Calculated properties

r²SCAN+rVV10 gives Tl2BeSnTe4 [I-42m] a ΔE(VB1–VB2) of 0.38 eV.
r²SCAN gives LiTaOsGe [F-43m, No. 216] a ΔE(VB1–VB2) of 0.00 eV.